DFT results

With rMS-RPBEl, we obtain for AlGaTaTi in Pmmm, No. 47 a calculated VBM–CBM gap of 0.00 eV.
With HSE06 hybrid DFT, we obtain for ZnHgMg2Te2S2 in Fmm2, No. 42 a calculated VBM–CBM gap of 1.77 eV.
With OFR2, we obtain for rutile NbO2 in P42/mnm, No. 136 (P = 2.5 GPa) a calculated VBM–CBM gap of 0.00 eV. In the lab, NbO2 (I41/a) at ambient pressure shows a band gap of 0.88 eV.
With HSE06 hybrid DFT, we obtain for HgCN2 in I-42d, No. 122 a calculated VBM–CBM gap of 3.24 eV.
With HSE06 hybrid DFT, we obtain for Cd3ZnSe2Te2 in Amm2, No. 38 a calculated VBM–CBM gap of 1.37 eV.
With HISS, we obtain for ZnBaO2 in P3121, No. 152 a calculated VBM–CBM gap of 4.77 eV.
Calculations on ReLi3O4 in I-42m, No. 121 (P = 5 GPa) with HSE06 hybrid DFT yield a calculated VBM–CBM gap of 1.96 eV.
With DFT-LDA, we obtain for AlInO2 in I4mm (+2% uniaxial strain along [110], other dimensions held) a calculated VBM–CBM gap of 2.08 eV.
Calculations on ZnBaOTe in P63mc, No. 186 with evGW0@r2SCAN yield a calculated VBM–CBM gap of 3.47 eV.
With r2SCANh, we obtain for LaCuS2 in P3m1 (at 3 GPa) a calculated VBM–CBM gap of 2.36 eV.
With HSE12s, we obtain for Al3BSb4 in Amm2, No. 38 a calculated VBM–CBM gap of 0.34 eV.
With N12-SX, we obtain for SiGe in Pmma, No. 51 (P = 3 GPa) a calculated VBM–CBM gap of 1.00 eV. In the lab, Si0.5Ge0.5 (alloy, amorphous) shows an optical gap of 1.43 eV (film, hydrogenated a-Si,Ge:H, about 50 at.% Ge, magnetron sputtered, Tauc plot).
Calculations on Ag2BaGeSSe3 in P1, No. 1 (+1% [100] uniaxial strain) with CAM-B3LYP yield a calculated VBM–CBM gap of 3.76 eV.
Calculations on Cd2Ba3Sb4 in C2/m, No. 12 with HSE06 hybrid DFT yield a calculated VBM–CBM gap of 0.00 eV.
Calculations on zinc-blende ZnSe in F-43m, No. 216 (+2.25% strain along [110], no Poisson relaxation) with mBEEF yield a calculated VBM–CBM gap of 1.82 eV. Experimentally, unstrained ZnSe (cubic, F-43m) has a band gap of 2.67 eV (300 K).
With DFT (PBEsol), we obtain for Pt2Sr in Fd-3m, No. 227 a calculated VBM–CBM gap of 0.00 eV. Experimentally, Pt2Sr (Fd-3m) has a band gap of 0 eV (C15, a metal, no gap).